α-cristobalite SiO2(101) surface with 4.9 single silanol groups per nm², band of the O-H stretch of OH bonded to Hf and Si (one mode per cell) at the reacting site after the step O-H* + Hf(OiPr)4 → O-Hf(OiPr)3* + iPrOH, supercell cross-section 1.6 nm²
functional: PBEsol
remark: such values missed their lab check in r2SCAN+rVV10; another conformer than in r2SCAN+rVV10; the product may have lower forms
ω_harm: 3455 1/cm